Calculated properties

* underdense amorphous InGaZnO₄ of density 4.75 g/cm³, O atom (bonded to 1 In, 1 Ga and 1 Zn at 1.81 to 2.14 Å), defect-free, quenched sample 8: r2SCAN (remark: such values missed their lab check; a learned potential made the glass) NQCC C_Q for ¹⁷O 5.22 MHz, quadrupole asymmetry parameter η 0.40